r2SCAN+rVV10//rev-vdW-DF2 gives Co(CH2CHCH2)(CO)3 on the Al/Co-terminated (110) surface of CoAl (remark: the same calculation in rev-vdW-DF2 missed its lab check; the slab's lower magnetic state isn't used) an adsorption energy, with more negative values meaning stronger binding of -0.81 eV and a reaction energy to form it from solid cobalt and gaseous CH4, H2O and H2 of 9.61 eV.
RPBE//rev-vdW-DF2 predicts that MoCp(CO)2(NO) adsorbed on Mo(110) precovered with 9.1 NH per nm² (1.75 nm² cell) (remark: the same calculation in rev-vdW-DF2 missed its lab check on clean surfaces) has an adsorption energy, with more negative values meaning stronger binding of -2.17 eV.
rev-vdW-DF2//r2SCAN+rVV10 gives SiMe3(NMe2) adsorbed on amorphous HfO2 with 6.7 F per nm² (not dissociated, surface concentration 0.84E14 cm-2) (remark: not checked against measurements; one small patch, and a learned potential made the glass; the surface is metastable, as it has a lower form) an Ead (negative values indicate attraction to the surface) of -1.28 eV.
ωB97M-V//r2SCAN+rVV10 predicts that SiH2Me2 adsorbed on hydroxylated α-Al2O3(0001), with 15.3 bridging OH per nm² (not dissociated, surface concentration 0.73E14 cm-2) (remark: not checked against measurements) has an Ead (negative values indicate attraction to the surface) of -0.44 eV.